- stannite Cu₂MnSnS₄, biaxial ε_∥ = +1.5%, (001) plane: PET-OMat-S (machine-learned potential) volume 21 Å³ per atom
- Ti₂RuFeO₆ [No. 146], -1.5% uniaxial strain parallel to [112̄0]: PBEsol volume 10 Å³ per atom
- ZrSi₂C₃ [No. 119]: r²SCAN volume 12 Å³ per atom
- Ba3RhTaO7 [I4mm]: PBEsol volume 15 Å³ per atom